DFT-r2SCAN predicts that a (111)-oriented surface of AlN (F-43m, No. 216) (20.2 Å slab, with a stepped cut in a cell of 6.18 × 6.18 Å at 60°, on one of the slab's two faces, for the Al atom 1.58 Å below the outermost atom) (remark: may depend on the slab's thickness) has a Bader charge of 2.39 e and a d_min(Al-N) of 1.776 angstrom.
DFT-r2SCAN predicts that a (101)-oriented surface of TiAl₃ (I4/mmm, No. 139) (D022 structure, 17.4 Å slab, with a stepped cut in a cell of 5.06 × 7.40 Å at 73°, for the Al atom 0.76 Å below the outermost atom) (remark: r2SCAN probably overstates the clean faces' magnetism) has a Bader charge of -0.28 e, a d_min(Al-Al) of 2.614 angstrom and a site-resolved magnetic moment of 0.00 μ_B.
DFT-r2SCAN predicts that a (211)-oriented surface of CoAl (Pm-3m, No. 221) (16.1 Å slab, with a stepped cut in a cell of 4.88 × 7.98 Å, for the outermost Al atom) has a Bader charge of 1.37 e and a d_min(Al-Co) of 2.424 angstrom.
DFT-r2SCAN predicts that a (101)-oriented surface of ZrAl₃ (I4/mmm, No. 139) (D023 structure, 15.6 Å slab, with a stepped cut in a cell of 8.00 × 9.06 Å at 77°, on one of the slab's two faces, for the Zr atom 0.94 Å below the outermost atom) has a Bader charge of 0.82 e and a d_min(Zr-Al) of 2.778 angstrom.
DFT-r2SCAN gives a (10-11)-oriented surface of LiTaO₃ (R3c, No. 161) (LiNbO3-type structure, 16.9 Å slab, with a stepped cut in a cell of 5.47 × 9.09 Å at 86°, on one of the slab's two faces, for the outermost Li atom) (remark: may depend on the slab's thickness; the slab may have begun to change phase, so it may depend on the thickness) a Bader charge of 0.92 e and a d_min(Li-O) of 1.892 angstrom.
r2SCAN+rVV10 gives a (10-10)-oriented surface of BN (P6₃/mmc, No. 194) (layered hexagonal structure, 17.3 Å slab, cut between atomic planes 1.44 Å apart, with B and N outermost on both sides, reconstructed in a cell of 2.50 × 13.05 Å, for the N atom 0.12 Å below the outermost atom) (remark: the clean faces are a reconstruction, which may need heat to form; may depend on the slab's thickness; the slab may have begun to change phase, so it may depend on the thickness) a Bader charge of -2.26 e and a d_min(N-B) of 1.453 angstrom.
DFT-r2SCAN gives the (111) surface of IrAl (Pm-3m) (15.5 Å slab, with a stepped cut in a cell of 4.23 × 7.33 Å, for the outermost Ir atom) (remark: r2SCAN probably overstates the clean faces' magnetism) a Bader charge of -1.73 e, a d_min(Ir-Al) of 2.364 angstrom and a site-resolved magnetic moment of 0.13 μ_B.
DFT-r2SCAN predicts that a (111)-oriented surface of AlAs (F-43m, No. 216) (19.7 Å slab, with a stepped cut in a cell of 8.03 × 8.03 Å at 60°, on one of the slab's two faces, for the Al atom 1.85 Å below the outermost atom) (remark: may depend on the slab's thickness) has a Bader charge of 1.98 e and a d_min(Al-As) of 2.432 angstrom.
DFT-r2SCAN gives a (10-10)-oriented surface of Pd₂Al₃ (P-3m1, No. 164) (D513 structure, 18.2 Å slab, cut between atomic planes 1.22 Å apart, with Al outermost on one side and Pd and Al on the other, reconstructed in a cell of 5.16 × 8.43 Å, on the side cut with Al outermost, for the Al atom 1.45 Å below the outermost atom) a Bader charge of 1.42 e and a d_min(Al-Pd) of 2.527 angstrom.